BeGa<sub>2</sub>Se<sub>4</sub> (101) (I-42m, no. 121) by r²SCAN+rVV10 -> surface energy 0.7 J/m2
Os<sub>2</sub>TaAl (311) (Fm-3m, no. 225) by DFT-r2SCAN -> surface energy 3.6 J/m2
Ag<sub>2</sub>BeSiSe<sub>4</sub> (110) (I-4, no. 82) by DFT-r2SCAN -> surface energy 0.5 J/m2
BeMo<sub>2</sub>O<sub>4</sub> (211) (Pnma, no. 62) by r²SCAN+U (remark: may be polar) -> surface energy 1.9 J/m2
Mo<sub>2</sub>GaC MAX phase (10-12) by DFT-r2SCAN -> surface energy 2.0 J/m2
Cs3Cu2AlSn2S8 (P422), (100) surface by DFT-r2SCAN -> surface energy 0.2 J/m2
PtCu<sub>2</sub>Be<sub>9</sub> (100) (P-4m2, no. 115) by DFT-r2SCAN -> surface energy 2.2 J/m2
TiTa6Fe6 (R-3m), (01-18) surface by DFT-r2SCAN -> surface energy 2.9 J/m2
LaNi<sub>2</sub>As<sub>2</sub> (100) (Imm2, no. 44), spin polarization neglected by DFT-r2SCAN -> surface energy 0.9 J/m2
Ca<sub>4</sub>V<sub>2</sub>O<sub>9</sub> (110) (P2<sub>1</sub>/m, no. 11) by r²SCAN+U (remark: perhaps lowered by a distortion) -> surface energy 0.6 J/m2
AgMg<sub>2</sub>InS<sub>4</sub> (31-3) (Cm, no. 8) by DFT-r2SCAN -> surface energy 0.6 J/m2
HfTi2Mo3C6 (P63/mcm), (11-22) surface by DFT-r2SCAN -> surface energy 2.7 J/m2
Ta<sub>2</sub>InC (0001) (P6<sub>3</sub>/mmc, no. 194) by DFT-r2SCAN -> surface energy 1.9 J/m2
ordered Ba<sub>0.5</sub>Ca<sub>0.5</sub>Sn (011) (Pmn2<sub>1</sub>, no. 31) by DFT-r2SCAN -> surface energy 0.6 J/m2
OsSbAs (011) (Pmn2<sub>1</sub>, no. 31) by r²SCAN+rVV10 (remark: may be polar) -> surface energy 1.7 J/m2
samarium dioxymonocarbonate (Sm<sub>2</sub>O<sub>2</sub>(CO<sub>3</sub>)) (Cmcm, no. 63), (310) surface plane by DFT-r2SCAN -> surface energy 0.8 J/m2
Cu<sub>11</sub>As (113) (P4/mmm, no. 123) by DFT-r2SCAN -> surface energy 1.3 J/m2
OsIn2Ga (P42/mnm), (111) surface by r²SCAN+rVV10 (remark: may be polar) -> surface energy 1.4 J/m2
Ba<sub>4</sub>CuAsS<sub>3</sub> (21-30) (P6<sub>3</sub>/mmc, no. 194) by DFT-r2SCAN -> surface energy 0.7 J/m2
AgAu<sub>2</sub>In<sub>3</sub>O<sub>6</sub> (91-1) (C2/m, no. 12) by r²SCAN+rVV10 -> surface energy 1.2 J/m2
YAgF4 (Pnma), (013) surface by DFT-r2SCAN -> surface energy 0.6 J/m2
Ba4Ag3Si20 (R3c), (02-21) surface by DFT-r2SCAN -> surface energy 0.9 J/m2
CuHf<sub>2</sub>BTe<sub>2</sub> (01-12) (P3m1, no. 156) by DFT-r2SCAN -> surface energy 0.6 J/m2
ordered NiSe<sub>0.5</sub>S<sub>0.5</sub> (10-10) (R3m, no. 160) by DFT-r2SCAN -> surface energy 0.6 J/m2